Task: estimate the GGA-PBEsol result for rhombohedral In4NAs2P [#160].
Answer: enthalpy of formation 0.01 eV atom⁻¹

Task: estimate the vdW-DF-cx result for tetragonal BaNiSn3 [#107] ((001) biaxial strain, ε = +2%).
Answer: atomic volume 25.6 Å³/atom

Task: estimate the GGA-PBEsol result for tetragonal LuOs2Si2 [#139].
Answer: atomic volume 16.0 Å³/atom

Q: What does OFR2 give for orthorhombic Hf2Ti2CN3 [#47] (same cell size and shape as Hf2Zr2CN3)?
A: The DOS within ~0.2 eV of E_F is 0.387 states/eV per atom.

Q: What does PET-OMAD-S (machine-learned potential) give for orthorhombic PbYAgS2Se [#63]?
A: The enthalpy of formation is -1.04 eV atom⁻¹.

Q: What does r²SCAN50 give for zinc-blende cadmium sulfide [#216] (ε_[001] = -0.5%, uniaxial)?
A: The calculated electronic band gap is 4.58 eV.
In the lab, unstrained CdS (sphalerite, F-43m) shows a band gap of 2.42 eV (298 K).

Q: What does r²SCAN give for tetragonal HfCo2Au [#123]?
A: The a is 3.962 angstrom, the unit cell dimension c is 3.610 angstrom, the theoretical density is 14.46 g/cm3, the mean nearest-neighbour (NN) spacing is 2.680 angstrom and the average nearest-neighbor distance around Au (CN = 12) is 2.720 angstrom.

Q: What does MACE-MPA-0 (machine-learned potential) give for orthorhombic AgSc2In [#47]?
A: The lowest zone-center optical phonon frequency (negative if imaginary) is 84.58 cm-1.

Task: estimate the HSE result for orthorhombic Ca4Bi6O13 [#38] (at 20 gigapascals).
Answer: maximum distance from O to its first-shell neighbors 2.397 angstrom and volume change -17.26 %

Q: What does HSE give for rhombohedral SrPdCuZn [#160]?
A: The atomic volume is 22.1 Å³/atom.

Q: What does HSE06+D3(BJ) give for monoclinic PtNbSe4 [#10] (same cell size and shape as ZrNbSe4)?
A: The lowest zone-center optical phonon frequency (negative if imaginary) is -136.3 cm-1.

Q: What does rVV10 give for trigonal Sn3SeS5 [#156] ((0001) biaxial strain, ε = +0.75%) (remark: without LO-TO splitting)?
A: The highest phonon wavenumber at q = 0 (without LO–TO splitting) is 318 cm-1.

Q: What does MACE-MPA-0 (machine-learned potential) give for triclinic Li2Sn2BrCl5 [#1]?
A: The lowest zone-center optical phonon frequency (negative if imaginary) is 35.41 cm-1.

Task: estimate the LDA result for Ag2PtF6 [R-3] (+2.25% shear strain between [1-100] and [0001]) (remark: doubtful: it relaxed to a cell whose proportions differ from the given one's by over 8%).
Answer: ΔE vs. the undeformed cell 0.268 meV per atom and σ_shear 0.303 GPa

Q: What does LDA give for orthorhombic BaAu2Si2 [#69]?
A: The DOS within ~0.4 eV of E_F is 0.389 states/eV per atom.

Task: estimate the r²SCAN+D3(BJ) result for Zr3S5Se [R3].
Answer: atomic volume 23.3 Å³/atom

Task: estimate the MACE-MPA-0 (machine-learned potential) result for tetragonal CaFeMnP2 [#119] (remark: doubtful: it relaxed to a cell whose proportions differ from the given one's by over 8%).
Answer: atomic volume 14.8 Å³/atom

Task: estimate the RPA@r²SCAN result for cubic Rb2SnH6 [#225].
Answer: enthalpy of formation -0.04 eV atom⁻¹

Task: estimate the GGA-PBEsol result for trigonal MgPd3Co2 [#164] (remark: doubtful: the cell is unstable against strain in DFT).
Answer: C11 237.2 GPa, C12 158.4 GPa, C13 94.15 GPa, C33 277.1 GPa and C44 20.66 GPa

Q: What does r²SCAN give for tetragonal Ti3Pt4 [#139] (remark: doubtful: two programs disagree under PBEsol)?
A: The unit cell dimension c is 19.90 angstrom.

Task: estimate the r²SCAN result for tetragonal Na4OBr2 [#139].
Answer: average lattice thermal conductivity at 300 K 1.291 W m-1 K-1, in-plane (⊥ c) lattice thermal conductivity at 300 K 1.512 W m-1 K-1, c-axis lattice thermal conductivity at 300 K 0.848 W m-1 K-1 and κ_l,avg (300 K, no isotope scattering) 1.292 W m-1 K-1

Q: What does r²SCAN give for tetragonal Sr2BiF2 [#139] (remark: without LO-TO splitting)?
A: The highest phonon wavenumber at q = 0 (without LO–TO splitting) is 303 cm-1.

Q: What does r²SCAN give for rhombohedral MgCd6SeTe6 [#160]?
A: The enthalpy of formation is -0.67 eV atom⁻¹.

Q: What does TASK give for tetragonal Al4C2SSe [#82]?
A: The calculated electronic band gap is 2.41 eV.